{"compound": "Hf1 Ir2 Sc2", "space_group": "P-3m1", "system": "neutral Hf(Ir), periodic cell with 45 atoms", "method": "DFT (LDA)", "average DOS within approximately ±0.4 eV of the Fermi level [states/eV per atom]": 0.669}